Simulation summary

Within optB88-vdW, the (100) surface of Nb2MoGa2 [P4/mbm] (10.1 Å film) (remark: doubtful: it includes the strain energy of another functional's geometry) is found to have a surface energy σ of 2.33 J/m2.
pyroxene-type BiGaO3(001) (5.0 Å film) was studied in r2SCAN+SOC (remark: doubtful: it includes the strain energy of another functional's geometry), where its surface energy σ equals 0.97 J/m2.
The (10-10) surface of YScN2 [R-3m] (6.7 Å film) was studied in r2SCAN meta-GGA, where its surface energy σ equals 2.98 J/m2.
Ba2SbSnP(100) [P21/m, No. 11] (7.4 Å film) was studied in PET-OMAD-S (machine-learned potential), where its surface energy σ equals 0.24 J/m2.